First-principles data

Within r2SCAN, the point defect In_Cr in CrN2W in Cm (site fraction 1/8) is found to have a DOS near EF (about ±0.4 eV) of 0.326 states/eV per atom, a spin polarisation near the Fermi level of 2.65 %, a total spin moment ms of the cell of 3.541 μ_B and a largest atomic spin magnetic moment of 3.127 μ_B.
BiIn3Te2 in I4/mmm was studied in TM, where its DOS near EF (about ±0.4 eV) equals 0.365 states/eV per atom.
C3Ti2W2 in R3m was studied in HISS, where its DOS near EF (about ±0.4 eV) equals 0.279 states/eV per atom.
A neutral Cu vacancy (site 2 of 3) in La2Cu4AlSn3 in P-4m2 (30-atom cell) was studied in r2SCAN, where its DOS near EF (about ±0.4 eV) equals 0.408 states/eV per atom.